First-principles data

1. monoclinic zirconium(IV) oxide in P21/c, Cl(O)-Ga(Zr) complex, charge state 0, at the O site coordinated by 3 Zr at 2.05–2.16 Å: DFT (r2SCAN) (remark: such values missed their lab check, which had only other elements) initial-state Zr 3d binding-energy shift from the perfect crystal (mean over 2 atoms 3.2 Å from the defect's centre) -0.04 eV, initial-state Zr 3d binding-energy shift from the perfect crystal (one atom 3.5 Å from the defect's centre) 0.09 eV
2. zircon (ZrSiO4), F(O)-Va(O) complex, charge state +1: DFT (r2SCAN) (remark: such values missed their lab check, which had only other elements) initial-state Zr 3d binding-energy shift from the perfect crystal (one atom 3.1 Å from the defect's centre, the lower in value of 2 sorts there) 0.16 eV, initial-state Zr 3d binding-energy shift from the perfect crystal (one atom 3.1 Å from the defect's centre, the higher in value of 2 sorts there) 0.41 eV, initial-state Zr 3d binding-energy shift from the perfect crystal (one atom 3.3 Å from the defect's centre, the lower in value of 2 sorts there) 0.42 eV, initial-state Zr 3d binding-energy shift from the perfect crystal (one atom 3.3 Å from the defect's centre, the higher in value of 2 sorts there) 0.49 eV